A V_{In} center in In2GeSe [I-42d, no. 122] was studied in HSE06 (remark: further charges may be stable), where its (−/+) level relative to the valence band maximum equals 0.48 eV and its (−/+) level's depth below the conduction band minimum equals 0.01 eV.
An Al_{i} center in chalcopyrite GaAlAs2 was studied in HSE06, where its (+/3+) level relative to the valence band maximum equals 0.31 eV and its (+/3+) level's depth below the conduction band minimum equals 1.77 eV.
Within r2SCAN with HSE06 band edges, a Ru_{Ti} center in rhombohedral BTO (remark: further charges may be stable) is found to have a (3+/4+) level relative to the valence band maximum of 0.54 eV and a (2+/3+) level relative to the valence band maximum of 0.78 eV.
A Cr_{Cu} center in Cu2In2Te3S [C2, no. 5] was studied in DD-RSH-CAM, where its (0/+) level relative to the valence band maximum equals 0.75 eV and its donor ionization energy (0/+) equals 0.50 eV.